Simulation summary

CeCo2Ga7 (I4/mmm)
functional: a learned potential, which relaxed it where DFT didn't
MLIP equilibrium volume V0: 16.91 Å^3/atom
formation energy E_f from a purely MLIP-based relaxation: -0.373 eV per atom
energy above the convex hull after relaxation with a machine-learned potential alone: 85 meV per atom

monoclinic MnSb2S4 (C2/m)
functional: r²SCAN+rVV10
largest local moment: 4.11 μ_B
magnetization: 0.00 T
E(lowest non-FM order) − E(FM): -119 meV per magnetic atom

Ag2CoF7 (P-1)
functional: r²SCAN+U
formation energy: -1.60 eV per atom

NaMnO2 (Cmmm)
functional: r2SCAN meta-GGA
net spin moment: 0.00 μB/atom

Sr2Ca5Ir3N8 (P4mm)
functional: r2SCAN meta-GGA
density: 5.93 g cm⁻³
energy above the convex hull of competing phases: 35 meV per atom
cohesive energy per atom: 4.81 eV per atom
density of states at the Fermi level: 0.35 per eV per atom

SbBO3 (Pna21), compare: mixture
functional: DFT-LDA
V0 (LDA): 12.65 Å^3/atom
formation energy in the local density approximation: -2.064 eV per atom

LuCo3B2 (P6/mmm)
functional: PBEsol, Reuss's bound at 300 K
PBEsol Reuss bulk modulus KR at 300 K: 226.1 GPa

SrPd5H6 (P3m1)
functional: r2SCAN meta-GGA
average binding energy of the H atoms: 0.16 eV per atom
H-induced volumetric strain with respect to the empty framework: 21.3 %
energy above competing phases after complete H removal: -15 meV per atom
energy relative to competing phases after complete removal of hydrogen: -15 meV per atom
average binding energy Eb of hydrogen: 0.16 eV

KCuSe (P63/mmc)
functional: HSEsol
net spin moment: 0.00 μB/atom

Ba2Eu2Sb2O (I4/mmm)
functional: DFT (PBE)
largest local moment: 6.60 μ_B
magnetization: 0.72 T
absolute DOS spin polarization at EF: 76 %
E(lowest non-FM order) − E(FM): 0.0 meV per magnetic atom

Ra4TiSi3O12 (P1)
functional: HSE06 hybrid DFT
formation energy: -3.04 eV per atom

NaSc2I6 (P3)
functional: r²SCAN+rVV10
reaction energy for release of solid iodine: 1.96 eV per I atom
mass fraction released as I in the first step: 72.6 %